TlMnAsI6(11-20) surface [P312, No. 149], 3.7 Å slab by r2SCAN meta-GGA (remark: doubtful: it includes the strain energy of another functional's geometry) => surface energy 0.10 J/m²
intermetallic La2PdIn2(010) surface [C2/m, No. 12], 6.0 Å slab by r2SCAN+SOC => surface energy 0.95 J/m²
Sc2ZnAl2 [P4/mbm], (100) surface, 6.5 Å film by HSE12s (remark: doubtful: it includes the strain energy of another functional's geometry) => surface energy 1.56 J/m²
intermetallic Co4PdNi(11-20) surface [P3m1, No. 156], 7.6 Å slab by r2SCAN meta-GGA => surface energy 2.12 J/m²
Sc2MoMn [P4mm], (110) surface, 8.5 Å film by r2SCAN meta-GGA => surface energy 1.54 J/m²
Rh2Zn4GeSi [P-6m2], (11-20) surface, 6.1 Å film by r2SCAN meta-GGA (remark: doubtful: the cells may differ in a second way, such as a distortion that only some of them made, so their differences needn't come from the stated change) => surface energy 1.38 J/m²
Ru2NiAl2 [I4mm], (110) surface, 6.2 Å film by r2SCAN meta-GGA => surface energy 2.13 J/m²
Sc2Cu2In [P4/mbm], (101) surface, 12.3 Å film by MACE-MPA-0 (machine-learned potential) (remark: doubtful: the cells may differ in a second way, such as a distortion that only some of them made, so their differences needn't come from the stated change) => surface energy 1.27 J/m²